crystal, symmetry, theory, remark, energy of mixing from Rb2NaInI4 and Rb2NaInCl4 in the P2/m structure [meV/atom]
Rb₂NaInI₂Cl₂, P2/m, DFT (r2SCAN), doubtful: the cell and its end members may not have kept one structure, 40.36